First-principles data

Within PBEsol, a neutral Al vacancy in V6AlSn (Pm-3) (32-atom cell, from the pure elements) is found to have a defect formation enthalpy ΔH<sub>f</sub> of 4.13 eV.

Within PET-OMat-S (machine-learned potential), the (100) surface plane of orthorhombic ordered Cd<sub>0.2</sub>Zn<sub>0.8</sub>Se<sub>0.2</sub>Te<sub>0.8</sub> (No. 44) (t<sub>film</sub> = 8.6 Å) is found to have a surface energy σ of 0.23 J m-2.

Within r2SCAN, Hf2ZrTiN4 (C2/m) is found to have a formation energy of -1.97 eV/atom.

Within r2SCAN+SOC, lead incorporated on the silicon sublattice (Pb<sub>Si</sub>) in tetragonal Zr<sub>2</sub>Si (No. 140) (1 out of 8) is found to have a near-Fermi-level density of states (DOS, window half-width ≈ 0.4 eV) of 0.535 states/eV per atom.

A sheet of alpha-ZrNCl (Pmmn) (2 layers) was studied in rVV10, where its directionally averaged hole effective mass (harmonic mean) equals 0.484 m_0.

orthorhombic Zr<sub>5</sub>Sc<sub>3</sub>Si (No. 42) was studied in r2SCAN, where its mean nearest-neighbour (NN) distance of zirconium for a coordination number of 12 equals 3.151 Å.

Within vdW-DF-cx, cubic Zr<sub>2</sub>AgS<sub>4</sub> (No. 227) is found to have a near-Fermi-level density of states (DOS, window half-width ≈ 0.4 eV) of 0.410 states/eV per atom.

monoclinic Ca<sub>2</sub>Sc<sub>2</sub>AlZn<sub>7</sub> (No. 6) (well-separated dopants) was studied in HSE06 (remark: doubtful: it includes the strain energy of another functional's geometry), where its E<sub>int</sub> of the pair (< 0 for attraction) equals -0.023 eV.

A neutral yttrium interstitial (Y<sub>i</sub>) in trigonal Mg<sub>3</sub>Y<sub>3</sub>PtCuAl (No. 143) (cell size N<sub>atoms</sub> = 27) was studied in HSE06, where its near-Fermi-level density of states (DOS, window half-width ≈ 0.4 eV) equals 0.474 states/eV per atom.

tetragonal ordered Cd<sub>0.4</sub>Hg<sub>0.4</sub>Zn<sub>0.2</sub>Te (No. 119) was studied in r2SCAN+D3(BJ)-ATM, where its directionally averaged hole effective mass (harmonic mean) equals 0.114 m_0.

Within HSE12, a neutral Ti interstitial in Ti10Ga3As3 (P-62m) (48-atom cell) is found to have a near-Fermi-level density of states (DOS, window half-width ≈ 0.4 eV) of 0.399 states/eV per atom.

The (010) surface plane of monoclinic La<sub>6</sub>P<sub>5</sub>S (No. 12) (t<sub>film</sub> = 12.6 Å) was studied in HSE06 (remark: doubtful: it includes the strain energy of another functional's geometry), where its surface energy σ equals 1.41 J m-2.